First-principles data

Formula & Theory & Result \\
\hline
Si hopping along O-Ge(for Si⁴⁺)-O at a Si(110)/SiO2 interface, model D (around 28: Si-O-Si 158° and 135°) & PET-MAD (a learned potential) & formation energy E_f relative to the atom in bulk crystalline Si 2.89 eV; total-energy change for the migration step -0.734 eV \\
a Σ3(112) grain boundary in Ir with P in hole 1, in a 2-fold cell & PET-MAD (a learned potential) & energy of segregation per defect -0.963 eV; specific grain-boundary energy 0.418 J m-2; grain boundary expansion 0.479 angstrom \\
C hopping along O-Si⁴⁺-O in amorphous SiO2, model C (around 60: Si-O-Si 131° and 129°) & PET-MAD (a learned potential) & formation energy E_f relative to the atom in bulk crystalline Si 4.11 eV; energy barrier for the hop 1.46 eV \\
Sn for Si in plane 4 (site 1, with 4 Si as neighbours) at a contact of amorphous Mo0.33Si0.67 on Si, sample 2 & a tunnelling model on r²SCAN (VASP, relaxed) & log base 10 of the area-specific contact resistance in Ω cm² -9.26 \\